1. Al4Co3Mn4NiSi4 (P-43m): PBEsol (remark: doubtful: it includes the strain energy of another functional's geometry) energy of mixing from MnCoAlSi and MnNiAlSi in the F-43m structure -13.22 meV/atom